Simulation summary

[RPBE ΔSCF on r2SCAN+rVV10 geometries] clean W(110) surface, surface W atom (bonded to H and 10 W, and to 2 C of the adsorbate; 0.1 Å above the adsorbate-free surface's top heavy atom) beside the adsorbed product of the step Et* → CH2=CH2* + H* (earlier: Et is adsorbed alone), at a coverage of 0.88/nm² (remark: its lab check passed, but had no case like this; the product may have lower forms): E_B(W 4f7/2) (E_F = 0, calibrated to one experimental line) = 31.39 eV, W 4f7/2 core-level shift with respect to the substrate line = 0.00 eV